DFT results

| Formula | Space group | Case | Theory | Remark | Result |
|---|---|---|---|---|---|
| Re$_{2}$VS$_{4}$Te$_{2}$ | P3m1, no. 156 | - | rev-vdW-DF2 | - | formation energy from the elements -0.3 eV atom⁻¹ |
| Y3GaO6 | Cmc21 | +0.8% uniaxial strain along [100] | HSE06 hybrid DFT | - | electron effective mass m* 0.46 m_e |
| Co2Cu3NiAl6 | Pm | +4.5% uniaxial strain along [001] | WC | - | electronic density of states near the Fermi level (within about 0.4 eV) 0.383 states/eV per atom |
| LiNi$_{2}$ | Imma, no. 74 | - | r2SCAN meta-GGA | - | magnetic moment per atom 0.3 Bohr magnetons per atom |
| CaAgAs$_{2}$ | P4/nmm, no. 129 | - | r2SCAN meta-GGA | doubtful: it relaxed to a cell whose proportions differ from the given one's by over 8% | formation energy from the elements -0.5 eV atom⁻¹ |
| Sn8Ge7Si | P3m1 | +0.5% biaxial strain in the (11-20) plane | r2SCAN meta-GGA | - | lattice constant a 4.326 Å; unit cell dimension c 28.63 Å; mass per unit volume 5.340 g/cc; average distance from each atom to its closest neighbor 2.609 Å; smallest first-neighbour distance of silicon 2.608 Å; distance from Si to its farthest first-shell neighbor 2.638 Å |
| KLi$_{3}$Ta$_{4}$O$_{12}$ | Im$\bar{3}$, no. 204 | - | vdW-DF-cx | doubtful | electron effective mass m* 0.49 m_e |
| Ga$_{4}$P$_{3}$Bi | I$\bar{4}$2m, no. 121 | - | DFT-LDA | - | formation energy from the elements -0.2 eV atom⁻¹ |
| BaZrO3 | I4/mcm | +4.5% shear strain between [100] and [001] | optPBE-vdW | - | median energy of optical excitations 7.958 eV; strain-induced change in total energy 7.814 meV/atom; shearing stress (τ) 3.737 GPa |
| Cu$_{4}$ZnHgGe$_{2}$S$_{2}$Se$_{6}$ | Cm, no. 8 | +1.5% biaxial strain in the (001) plane | GGA-PBEsol | - | V/N 22 Å³ per atom |
| LiLuNiSi | F$\bar{4}$3m, no. 216 | on the lattice of LiScNiSi | GGA-PBEsol | - | G$_{VRH}$ 86.38 GPa; Young's modulus (Voigt–Reuss–Hill average) 218.4 GPa; c$_{11}$ 256.1 GPa; c$_{12}$ 103.2 GPa; c$_{44}$ 93.72 GPa |
| MgV$_{2}$ZrO$_{6}$ | R3, no. 146 | no spin | HSE06 hybrid DFT | - | computed band gap 0.3 eV |
| Mg$_{2}$Mn$_{2}$S$_{3}$Se | C2/m, no. 12 | - | DFT-LDA | - | hole effective mass (harmonic mean over directions) 0.599 m_e; highest spin moment of any atom 4.118 μB |
| MgCdZn$_{4}$Te$_{6}$ | Cm, no. 8 | - | MACE-MPA-0 (machine-learned potential) | - | V/N 32 Å³ per atom |
| PdNiIn$_{2}$Bi | P3m1, no. 156 | +0.75% biaxial strain in the (10-10) plane | r2SCAN meta-GGA | doubtful | strain-induced change in total energy 0.409 meV/atom |
| Ti3Co3IrAl | C2221 | - | PET-OMat-S (machine-learned potential) | - | G$_{VRH}$ 86.57 GPa; Young's modulus (Voigt–Reuss–Hill average) 220.8 GPa; ν$_{VRH}$ 0.275; longitudinal wave velocity of the polycrystalline aggregate 5.809 km s⁻¹; v$_{t}$ (polycrystal) 3.236 km s⁻¹; elastic Debye temperature θ$_{D}$ 450.0 K |
| Pb$_{4}$ZnSe$_{4}$Te | P3m1, no. 156 | - | PET-OMAD-S (machine-learned potential) | without LO-TO splitting | highest-frequency Γ mode without LO–TO splitting 239 cm-1 |
| LaAu$_{2}$CdGa$_{2}$ | P$\bar{3}$m1, no. 164 | - | PET-OMat-S (machine-learned potential) | - | V/N 22 Å³ per atom |
| Ba$_{4}$CoNi$_{3}$Ga$_{8}$ | Cm, no. 8 | - | HSE06 hybrid DFT | - | computed band gap 0.0 eV |
| Be$_{3}$Cd$_{3}$SeTe$_{5}$ | P3m1, no. 156 | - | MACE-MPA-0 (machine-learned potential) | - | V/N 28 Å³ per atom |
| Co$_{5}$Hg | Cmmm, no. 65 | - | MACE-MPA-0 (machine-learned potential) | - | V/N 13 Å³ per atom |
| LuAlH$_{6}$ | R$\bar{3}$m, no. 166 | at 6 GPa | HSE06 hybrid DFT | - | electron effective mass m* 0.28 m_e |
| TaNbCo$_{4}$ | P6$_{3}$mc, no. 186 | no spin | DFT-LDA | - | electronic density of states near the Fermi level (within about 0.4 eV) 1.458 states/eV per atom |
| Y$_{2}$FeNiGe$_{4}$ | Amm2, no. 38 | - | GGA-PBEsol | - | V/N 17 Å³ per atom |